Simulation summary

[SevenNet-l3i5 (machine-learned potential)] Ga2ZrO5 (space group Cmcm): lowest optical phonon at the zone centre (negative if imaginary) = 31.84 cm⁻¹
[LDA] C10H2CuF12O4 (space group P-1), at 1 GPa: net magnetic moment = 0.0 μB/atom